Formula  Symmetry  Theory  Remark  E_f [eV atom⁻¹]
YPtSb  F-43m  optB88-vdW  -  -1.2
Ti2TaPd3Ge3  Amm2  r²SCAN  -  -0.6
Sc4HfCu  P4/mmm  vdW-DF2  -  -0.1
NaIrSe2  R3m  PET-OMat-S (machine-learned potential)  -  -0.6
Ni2AlSi  #225  HSE  -  -0.6
CsIrTe2  #194  GGA-PBEsol  -  -0.5
ZrNb5N6  #155  DFT-LDA  doubtful: it includes the strain energy of another functional's geometry  -1.6
KNaIn2IBr3  #6  r²SCAN  -  -1.3
BaSrTiSe4  #11  DFT-LDA  doubtful: it includes the strain energy of another functional's geometry  -1.8
K5H4F  #166  SevenNet-l3i5 (machine-learned potential)  -  -0.7
Ni5SiAs  #123  MACE-MPA-0 (machine-learned potential)  -  -0.4
TiAu2Ga  #194  HSE  -  -0.3